Task: estimate the r2SCAN result for an isolated sheet of In6Se5S (uniaxially strained by +2% along a shortest lattice vector, transverse dimensions unchanged).
Answer: conduction band minimum below the vacuum level 4.4 eV